Within PBE with spin-orbit coupling, by independent particles and with the shift to HSE06's gap, BrCu2GaS2 (space group I-4m2) (gap: HSE06, wavelength: 589, thickness: 500) is found to have an electronic part of the relative permittivity at the IPA level with spin-orbit effects of 6.60.

AsClTe (space group P6_3mc) was studied in vdW-DF-cx, where its ΔHf equals -0.40 eV atom⁻¹.

Within DFT-r2SCAN, gamma-O8Pb3V2 is found to have a mass per unit volume of 7.49 g/cc, a formation energy with respect to competing phases of 22 meV/atom and a cohesion energy of 5.17 eV atom⁻¹.

Within DFT-r2SCAN, AsKSe5Si3 (space group P1) is found to have a ΔHf of -0.60 eV atom⁻¹.

Within DFT-r2SCAN, KCdP (space group P-6m2) is found to have a volume of 28.2 Å^3/atom.

PbCdO3 (space group Pnma) was studied in DFT-r2SCAN, where its mass per unit volume equals 9.13 g/cc, its formation energy with respect to competing phases equals 26 meV/atom and its cohesion energy equals 3.58 eV atom⁻¹.

CdFe2N4Si (space group Pmn2_1) was studied in DFT-r2SCAN, where its calculated Eg equals 1.47 eV.

Within DFT-PBE, H3NiTb (space group Cmcm) (remark: 4f moments left out) is found to have a largest atom-resolved magnetic moment of 0.32 μB, a saturation magnetisation μ_0M_s of 0.10 T, a magnitude of the spin polarisation of the Fermi-level density of states of 38 % and an energy of the lowest non-ferromagnetic order relative to the ferromagnetic state of 0.0 meV per magnetic atom.